When GeTeO4 (Cmmm) is calculated with PBE, the lowest optical phonon at the zone centre (negative if imaginary) is 88.85 cm⁻¹.